Formula, System, Theory, Remark, Result
decomposition of chemisorbed or physisorbed CH3CH to surface-bound CH2CH and H on Al/Ru-terminated RuAl(110), -, r2SCAN+rVV10//rev-vdW-DF2, not checked against measurements; the slab's lower magnetic state isn't used, reaction energy (each species adsorbed separately) -0.37 eV
reaction IrCp(CO)* → Ir(CO)* + (Cp)* on Ir(100), -, RPBE//rev-vdW-DF2, "this method puts whole depositions too far uphill; an adsorbate's ring lies on the surface, and has nearly left its metal", reaction energy (each species adsorbed separately) -0.54 eV
α-cristobalite SiO2(101) with a single-silanol density of 4.9 nm⁻², "reaction O-Pd(acac)* + N2H4 → O-Pd(NHNH2)* + Hacac (co-reactant's ligand exchange; following O-H* + Pd(acac)2 → O-Pd(acac)* + Hacac; the grafted Pd is bonded to one O and one OH of the surface), 1.63 nm² surface cell", r2SCAN+rVV10, not checked against measurements, "reaction energy (from the separated reactants to the separated products) 0.96 eV; reaction energy (from the separated reactants to the separated products, at the best site found) 0.29 eV; reaction energy (from the separated reactants to the adsorbed products, before desorption) -0.19 eV; desorption energy of the gaseous product 1.15 eV"